Within vdW-DF-cx, Mg$_2$Y$_3$Sn (P$\bar{3}$m1, #164) is found to have a DOS within ~0.2 eV of E$_F$ of 0.740 states/eV per atom.
Co2PtNi (P4/mmm) (-2.4% biaxial strain in the (001) plane) was studied in r²SCAN+rVV10, where its DOS within ~0.2 eV of E$_F$ equals 0.700 states/eV per atom, its average v$_F$ equals 4.265 10⁵ m/s, its spin polarization near E$_F$ equals -54.75 % and its largest local spin magnetic moment μ$_{spin}$ equals 2.001 Bohr magnetons.
La$_2$Cu$_3$ZnSn$_4$ (P$\bar{4}$m2, #115) was studied in mBEEF, where its DOS within ~0.2 eV of E$_F$ equals 0.299 states/eV per atom.
Within HSE06, PdNi$_5$B$_2$ (Immm, #71) is found to have a DOS within ~0.2 eV of E$_F$ of 0.314 states/eV per atom.
GaB$_2$N$_2$Sb (Fmm2, #42) was studied in TASK, where its DOS within ~0.2 eV of E$_F$ equals 0.154 states/eV per atom.
Within r²SCAN, Ti$_4$RhCu (Cmmm, #65) is found to have a DOS within ~0.2 eV of E$_F$ of 0.528 states/eV per atom.
Within optB88-vdW, Ta$_3$W$_2$Mo$_4$ (P$\bar{3}$m1, #164) (remark: doubtful) is found to have a DOS within ~0.2 eV of E$_F$ of 0.519 states/eV per atom.
Within LAK, Sr$_4$RhAg$_3$ (R$\bar{3}$m, #166) is found to have a DOS within ~0.2 eV of E$_F$ of 0.529 states/eV per atom.
Y$_3$PdNiCuSi$_3$ (P$\bar{6}$, #174) ((0001)-plane biaxial strain: +1.2%) was studied in HISS, where its DOS within ~0.2 eV of E$_F$ equals 0.210 states/eV per atom, its E(ε) − E(0) equals 2.657 meV/atom and its ⟨σ$_∥$⟩ (tension positive) equals 2.042 GPa.
Within PBEsol, Ti$_4$NiAg (P4/mmm, #123) ((110)-plane biaxial strain: +2%, cell clamped out of plane) is found to have a DOS within ~0.2 eV of E$_F$ of 0.735 states/eV per atom, an E(ε) − E(0) of 11.02 meV/atom and a ⟨σ$_∥$⟩ (tension positive) of 5.406 GPa.
Sc$_4$Ag$_2$MgAl (R$\bar{3}$m, #166) (uniaxial strain ∥ [11$\bar{2}$0]: +2.25%, transverse dimensions constant) was studied in BLYP, where its DOS within ~0.2 eV of E$_F$ equals 1.162 states/eV per atom.
TiPd2 (I4/mmm) (+1.5% uniaxial strain along [100]) was studied in r²SCAN, where its DOS within ~0.2 eV of E$_F$ equals 0.589 states/eV per atom, its average v$_F$ equals 3.602 10⁵ m/s, its E(ε) − E(0) equals -2.134 meV/atom and its uniaxial normal stress (compression negative) equals -1.575 GPa.
Within WC, RuNiCu (Imm2) (at 2.5 GPa) is found to have a DOS within ~0.2 eV of E$_F$ of 1.501 states/eV per atom and an average v$_F$ of 2.069 10⁵ m/s.
Within HSE06, NbAu$_2$ (P6/mmm, #191) ((0001)-plane biaxial strain: +3%, cell clamped out of plane) is found to have a DOS within ~0.2 eV of E$_F$ of 0.209 states/eV per atom.
NbV4Rh (F-43m) was studied in optPBE-vdW, where its DOS within ~0.2 eV of E$_F$ equals 1.334 states/eV per atom.
Within r²SCAN, Fe4CoNi2 (Fmm2) (+3% biaxial strain in the (001) plane) is found to have a DOS within ~0.2 eV of E$_F$ of 0.707 states/eV per atom, a spin polarization near E$_F$ of -60.85 %, a largest local spin magnetic moment μ$_{spin}$ of 2.986 Bohr magnetons, an E(ε) − E(0) of 20.13 meV/atom and a ⟨σ$_∥$⟩ (tension positive) of 8.278 GPa.
GdTe$_2$ (P4/nmm, #129) (uniaxial strain ∥ [001]: +2%, transverse dimensions constant) was studied in HSE06 (remark: doubtful), where its DOS within ~0.2 eV of E$_F$ equals 0.146 states/eV per atom.
CuAuSn (I4/mmm, #139) ((001)-plane biaxial strain: +1%) was studied in v2-sregTM, where its DOS within ~0.2 eV of E$_F$ equals 0.303 states/eV per atom.
Within optB86b-vdW, Y$_3$RuPb$_3$Ge$_2$ (P$\bar{6}$2m, #189) is found to have a DOS within ~0.2 eV of E$_F$ of 0.500 states/eV per atom.
Within r²SCAN+D3(BJ), monoclinic V₂ReS₆ (No. 8) (+1.5% [010] uniaxial strain, lateral dimensions fixed) is found to have a DOS within ~0.2 eV of E$_F$ of 0.408 states/eV per atom, an E(ε) − E(0) of 2.513 meV/atom and a uniaxial normal stress (compression negative) of 3.170 GPa.
BaAuCdGe2 (I-4m2) was studied in LAK, where its DOS within ~0.2 eV of E$_F$ equals 0.263 states/eV per atom.
Within PBEsol, TiIrCoAl (F$\bar{4}$3m, #216) is found to have a DOS within ~0.2 eV of E$_F$ of 0.390 states/eV per atom, an average v$_F$ of 3.336 10⁵ m/s, a spin polarization near E$_F$ of 69.64 %, a Hill-averaged shear modulus G$_H$ of 96.81 GPa, an E$_{VRH}$ of 253.2 GPa and an elastic stiffness constant C$_{11}$ of 304.1 GPa.
Within r²SCAN, Mo$_4$IrRhCu$_2$ (P4/mmm, #123) ((001)-plane biaxial strain: -1.5%) is found to have a DOS within ~0.2 eV of E$_F$ of 0.990 states/eV per atom, an E(ε) − E(0) of 7.514 meV/atom and a ⟨σ$_∥$⟩ (tension positive) of -6.177 GPa.
Within vdW-DF-C09, Ni$_7$Ge (Fm$\bar{3}$m, #225) is found to have a DOS within ~0.2 eV of E$_F$ of 1.353 states/eV per atom, a spin polarization near E$_F$ of -60.87 % and a largest local spin magnetic moment μ$_{spin}$ of 0.518 Bohr magnetons.